Calculated properties

| Crystal | Symmetry | Case | Functional | Result |
|---|---|---|---|---|
| GdGe4Rh4Sn2 | I-42m | - | PBE+U | energy of formation -0.57 eV per atom |
| LiO5PTi | Pnma | - | HSE03 | calculated band gap 4.95 eV |
| GeC | P3m1 | -3% biaxial strain in the (0001) plane | r2SCAN | lattice constant a 3.129 Å; lattice constant c 13.30 Å; density 6.229 g/cm³; mean distance to the nearest neighbour 1.933 Å; shortest distance from Ge to its first shell of neighbours 1.933 Å; longest distance from Ge to its first shell of neighbours 1.976 Å |
| Mo3S6Se2Ta | Pm | (001)-plane biaxial strain: -1% | PBE+D3(BJ) | energy relative to the unstrained cell 3.171 meV/atom; mean in-plane stress, positive in tension -2.581 GPa |
| Cd2MgO6Zn3 | C222 | (010)-plane biaxial strain: +0.5% | PBE | volume 13.8 Å³ per atom |
| BaSr2Ti3O9 | P4/mmm | - | PBEsol | volume 12.1 Å³ per atom |
| AlIn2N6Sc3 | P31m | - | LDA | mean electron mass 0.24 electron masses |
| Zr3HfO8 | P-4m2 | +3% biaxial strain in the (110) plane, other dimensions held | PBE | calculated smallest direct gap 4.082 eV |